Ni4Ti2ZrAs4 (Pm, no. 6) by r2SCAN -> DOS(EF) 0.20 per eV per atom
Ir6RuCr (P4/mmm, no. 123) by r2SCAN -> elastic shear modulus 228 GPa, Young modulus 558 GPa, Poisson coefficient 0.22, density 19.5 g cm⁻³, modulus of hydrostatic compression 336 GPa, A^U 0.23
BiCsGeTe3 (P2_1/m, no. 11) by r2SCAN+rVV10 -> electron effective mass for density of states calculations 0.81 m0, Nc at 300 K 1.8e+19 cm⁻³, energy separation between the two lowest conduction bands 0.43 eV, effective mass (holes) 0.55 m0, density-of-states mass md* for holes 1.6 m0, effective density of states in the valence band at 300 K 4.9e+19 cm⁻³
CoMnNbTi (P4mm, no. 99) by r2SCAN -> electron occupation of the 3d subshell per cobalt atom 7.8, band center ε_3d − EF of occupied Co states -2.56 eV
Sc2NbCo9 (R-3m) by r2SCAN -> magnetic moment on the scandium atom -0.37 μ_B, magnetic moment on the niobium atom -0.57 μ_B
ScNi5P2 (Immm) by r2SCAN -> formation energy per atom -0.71 eV/atom
RhGeO4 (Cmmm, no. 65) by r2SCAN -> real part of the dielectric function at 633 nm 5.9, dielectric loss factor ε″ at 633 nm wavelength 2.5
C3H4N4O (P2_1/c, no. 14) by r2SCAN+rVV10 -> electron effective mass for density of states calculations 1.6 m0, Nc at 300 K 5e+19 cm⁻³, energy separation between the two lowest conduction bands 0.05 eV, effective mass (holes) 7.0 m0, density-of-states mass md* for holes 8.0 m0, effective density of states in the valence band at 300 K 5.7e+20 cm⁻³
Zr2Mo (Cmcm) by r2SCAN -> Im ε_inter at ħω = 0.5 eV 102, Im ε_inter at ħω = 0.75 eV 62, Im ε_inter at ħω = 1 eV 42, Im ε_inter at ħω = 1.25 eV 35, Im ε_inter at ħω = 1.5 eV 26, Im ε_inter at ħω = 2 eV 20
Al3Ti2Sc (Imma, no. 74) by r2SCAN -> bulk modulus 101 GPa
Ga6RhNiBa2 (R-3m, no. 166) by r2SCAN -> spectral reflectance R(λ) at 450 nm 56 %, spectral reflectance R(λ) at 550 nm 56 %, spectral reflectance R(λ) at 633 nm 58 %, spectral reflectance R(λ) at 650 nm 57 %
MnLa2N4 (Pnma, no. 62) by r2SCAN -> electron occupation of the 2p subshell per nitrogen atom 3.9, band center ε_2p − EF of occupied N states -3.48 eV
GaHTe (Cm, no. 8) by r2SCAN+rVV10 -> VBM-referenced center of mass of the occupied Te 5s partial DOS -10.84 eV, electron occupation of the 5p subshell per tellurium atom 4.2, VBM-referenced center of mass of the occupied Te 5p partial DOS -2.36 eV
YNaRb2Br6 (P2_1/c, no. 14) by r2SCAN+rVV10 -> effective mass of electrons 6.10 m0
CdMgSeS (P3m1, no. 156) by r2SCAN+rVV10 -> effective mass of electrons 0.20 m0
NpCs3Se4 (Cmmm, no. 65) by r2SCAN+rVV10 shifted to the HSE06 gap -> n(0) 2.44, clamped-ion dielectric permittivity ε(∞) 5.95, index of refraction at 589 nm 2.40, optical anisotropy Δn in the long-wavelength limit 0.390, birefringence (λ = 589 nm) 0.265, energy at which direct absorption first reaches 1 per micrometre 1.09 eV